First-principles data

r2SCAN+D3(BJ) run on Al4As8In6PSb [P1, #1] (remark: doubtful: it includes the strain energy of another functional's geometry) finished: energy of mixing from In3Al2As4Sb and In3Al2As4P in the Cm structure = 1.734 meV/atom